HISS run on Ni3Sn-type Ti3In finished: average DOS within approximately ±0.2 eV of the Fermi level = 0.384 states/eV per atom
WC run on K6Hg3O (C2/m), P = 2 GPa finished: average DOS within approximately ±0.2 eV of the Fermi level = 0.422 states/eV per atom
r2SCAN+D3(BJ)-ATM run on LaSc2Ga3 (P4/mmm), (001) biaxial strain, ε = +0.8% finished: average DOS within approximately ±0.2 eV of the Fermi level = 0.453 states/eV per atom, strain energy = 0.956 meV/atom, mean in-plane stress σ_∥ (positive = tensile) = 0.846 GPa
DFT (r2SCAN) run on ScCo2NiC (P4/mmm) finished: volume per atom = 11.0 Å³ per atom